NaAc$_{2}$RuSe$_{6}$ (Fm$\bar{3}$m, No. 225) by HSE06 (remark: not the ground state) => magnetic moment per atom 0.30 Bohr magnetons per atom
SiO$_{2}$ (Cc, No. 9), biaxial ε$_{∥}$ = +0.75%, (001) plane by SCAN+rVV10 => calculated energy gap 6.04 eV [measured: unstrained SiO2 (amorphous, fused silica): band gap 8.7 eV]
Ni$_{5}$CdAs (P4/mmm, No. 123) by PET-OMat-S (machine-learned potential) => atomic volume 13.1 Å³/atom
K$_{2}$N$_{2}$Cl (C2/m, No. 12) by SCAN (remark: doubtful: it includes the strain energy of another functional's geometry) => formation energy from the elements -1.01 eV per atom